Calculated properties

| compound | system | method | remark | result |
|---|---|---|---|---|
| a-InGaZnO4 (6.9 OH/nm²) | band of the bend of OH bonded to Al and In (the lower in wavenumber of 2 such; 2 modes per cell) at the reacting site after the step O-H* + AlMe3 → O-AlMe2* + CH4, simulation cell of 1.2 nm² | rev-vdW-DF2 | such values missed their lab check in r2SCAN+rVV10; one small patch, and a learned potential made the glass; the product may have lower forms; less sure, as it couples to atoms that were held | intensity-weighted mean harmonic frequency 382 1/cm |
| Si(110) slab with H atoms on the remaining surface sites | band of the antisymmetric B-H stretch of BH2 bonded to Ge (one mode per cell) at the reacting site after the step BH3(g) → BH2* + H* (at two bonded surface atoms (bare Ge and bare Ge)), simulation cell of 1.3 nm² | r2SCAN+rVV10 | the product may have lower forms | harmonic vibrational wavenumber ν̃ 2682 1/cm; anharmonic frequency (Morse estimate) 2583 1/cm; harmonic wavenumber with deuterium substituted for hydrogen 2007 1/cm |
| hydroxylated monoclinic HfO2(-111), with 2.3 terminal OH and 2.3 bridging OH per nm² | band of the antisymmetric Hf-O stretch of O bonded to two Hf (mixed with the antisymmetric Hf-O stretch of O bonded to three Hf; one mode per cell) at the reacting site after the step O-H* + O-Hf(OH)3* → (O)2Hf(OH)2* + H2O (earlier: HfCl4 binds at O-H and loses Cl as HCl, then H2O replaces the grafted group's Cl with OH, releasing HCl (three times)), 1.3 nm² cell | rev-vdW-DF2 | such values missed their lab check in r2SCAN+rVV10; the product may have lower forms; less sure, as it couples to atoms that were held | harmonic vibrational wavenumber ν̃ 704 1/cm |
| hydroxylated hexagonal La2O3(0001), with 10.0 OH per nm² | band of the O-H stretch of weakly hydrogen-bonded OH bonded to three La (the lower in wavenumber of 2 such; one mode per cell) at the reacting site after the step O-H* + HfCl4 → O-HfCl3* + HCl, 1.2 nm² cell | PBEsol | such values missed their lab check in r2SCAN+rVV10; one of several forms of this termination; the product may have lower forms | harmonic vibrational wavenumber ν̃ 3484 1/cm |
| α-cristobalite SiO2(101) with 4.9 single silanols per nm² | band of the O-H stretch of weakly hydrogen-bonded OH bonded to Si (the higher in wavenumber of 2 such; 2 modes per cell) at the reacting site before the step Hf-O-H* + HfCl4 → Hf-O-HfCl3* + HCl (earlier: HfCl4 binds at O-H and loses Cl as HCl, then H2O replaces the grafted group's Cl with OH, releasing HCl (three times)), 1.6 nm² cell | PBEsol | such values missed their lab check in r2SCAN+rVV10 | intensity-weighted mean harmonic frequency 3605 1/cm |
| clean (0001) surface of the β polymorph of Si3N4 | band of the antisymmetric C-H stretch of CH3 bonded to Si (the lower in wavenumber of 2 such; one mode per cell) at the reacting site after the step SiMe3(NMe2) → SiMe3* + NMe2*, simulation cell of 1.5 nm² | rev-vdW-DF2 | such values missed their lab check in r2SCAN+rVV10; the product may have lower forms | harmonic vibrational wavenumber ν̃ 2998 1/cm |
| Si0.5Ge0.5(100) with OH on the Si atom and H on the Ge atom of every dimer, alternating sides along the row | band of the Ge-H stretch of GeH bonded to Ge and two Si (one mode per cell) at the reacting site before the step O-H* + SiMe3(NMe2) → O-SiMe3* + HNMe2, simulation cell of 1.2 nm² | rev-vdW-DF2 | one random arrangement of the alloy | harmonic vibrational wavenumber ν̃ 1948 1/cm |
| GaAs | Cu–N defect pair (Cu_Ga–N_As), charge -2, C3v symmetry, local vibrational mode: the highest of 2, 2-fold degenerate | HSE06 at r2SCAN's lattice | - | vibrational wavenumber in the harmonic approximation using a cell with 64 sites and a single k point 544 1/cm |
| hydroxylated α-Al2O3(0001), with 15.3 bridging OH per nm² | band of the O-H stretch of OH bonded to two Al (one mode per cell) at the reacting site after the step O-H* + O-Hf(OH)3* → (O)2Hf(OH)2* + H2O (earlier: HfCl4 binds at O-H and loses Cl as HCl, then H2O replaces the grafted group's Cl with OH, releasing HCl (three times)), 1.4 nm² cell | r2SCAN+rVV10 | such values missed their lab check in r2SCAN+rVV10; the product may have lower forms | harmonic vibrational wavenumber ν̃ 3796 1/cm; anharmonic frequency (Morse estimate) 3609 1/cm; harmonic wavenumber with deuterium substituted for hydrogen 2762 1/cm |
| GaN | Al–vacancy defect pair (Al_Ga–V_Ga), charge -3, C1 symmetry, local vibrational mode: the 5th highest of 5 found about its light atoms, in a phonon gap | r2SCAN | its lab check passed, but had no case like this | ω_harm 389 1/cm |
| bare Ru(0001) | band of the antisymmetric deformation of CH3 bonded to N (the lower in wavenumber of 2 such; 2 modes per cell) at the reacting site before the step SiMe3* → SiMe2* + Me* (earlier: SiMe3(NMe2) dissociates at its bond to NMe2), 1.0 nm² cell | PBEsol | such values missed their lab check in r2SCAN+rVV10 | intensity-weighted mean harmonic frequency 1284 1/cm |
| 4H-SiC(0001) passivated with one OH group per surface silicon | loss peak (mostly the O-H stretch of hydrogen-bonded OH bonded to Si) in the infrared difference spectrum (after less before, reacting groups only, field normal to the surface, 20 cm-1 line width) of the step O-H* + HfCl4 → O-HfCl3* + HCl, simulation cell of 1.0 nm² | r2SCAN+rVV10 | an idealized termination; the product may have lower forms | harmonic vibrational wavenumber ν̃ 3637 1/cm |